| crystal | symmetry | case | theory | remark | CBM effective mass [mₑ] | expt. |
|---|---|---|---|---|---|---|
| GaAl3Sb2As2 | P-4m2 | - | DFT-LDA | - | 0.07 | - |
| ScYN₂ | R3m | - | r2SCAN+rVV10 | doubtful | 0.90 | - |
| ordered Hg₀.₅Mg₀.₅S | R3m | - | GLLB-SC | - | 0.16 | - |
| antifluorite sodium selenide | - | at 1 GPa | mBJ | - | 0.38 | - |
| rock-salt calcia | - | -0.8% uniaxial strain along [111] | GLLB-SC | - | 0.63 | unstrained CaO (phase not stated): electron mass = 0.5 m_e (700 K, Hall mobility) |
| 2H-zinc(II) selenide | - | - | GGA-PBEsol | - | 0.10 | ZnSe (cubic, F-43m): electron mass = 0.17 m_e |
| CaMg2Sb2 | P-3m1 | -1.5% biaxial strain in the (0001) plane | PBEsol+D3(BJ) | - | 0.30 | - |
| CdAl2S4 | Fd-3m | on the lattice of ZnAl2S4 | GGA-PBEsol | - | 0.43 | - |
| zincite (zinc(II) oxide) | - | - | PW91 | - | 0.15 | electron mass = 0.28 m_e (wurtzite, isotropic) |
| KInSe2 | I4/mcm | - | GGA-PBEsol | - | 0.21 | - |
| RbKTe | F4̄3m | - | GGA-PBEsol | - | 0.29 | - |
| calcium cyanamide | R3̄m | - | r2SCAN meta-GGA | - | 0.60 | - |
| AlB₂P₂As | I4̄m2 | - | WC | doubtful | 0.38 | - |
| ordered Ge₀.₅Si₀.₅C | P6̄m2 | -3% uniaxial strain along [1-100], other dimensions held | PBE+D3(BJ) | - | 0.42 | - |
| AlBPSb | P3m1 | at 12 GPa | PBEsol+D3(BJ) | - | 0.34 | - |
| rock-salt magnesia | - | -1.6% uniaxial strain along [001] | GGA-PBE | - | 0.35 | - |